Computed values

Formula & Symmetry & Functional & Mean O 1s core-level binding energy from HSE06 core-hole calculations [eV] \\
\hline
Ca$_{6}$La$_{6}$ScGa$_{6}$Al$_{6}$Hf$_{6}$SbO$_{48}$ & P1, triclinic & HSE06, with a core hole and no reference & 528.28 \\